Crystal, Space group, Method, Total magnetic moment per atom [μB per atom]
Ga24TiGe5O48, "P2/m, monoclinic", r²SCANh, 0.00
SrBi2O6, "P-31m, trigonal", HSE, 0.00
ZrNbTe4, "C2/m, monoclinic", rev-vdW-DF2, 0.00
SrPtIn4, "Cmcm, orthorhombic", r²SCAN, 0.00
MgFeGaO4, "Imma, orthorhombic", r²SCAN+U, 0.00
W15Mo16Rh, F-43m, r²SCAN, 0.00
sulvanite-type Cu3NbSe4, -, r²SCANh, 0.00
TiV2O4, "C2/m, monoclinic", r²SCAN+rVV10, 0.00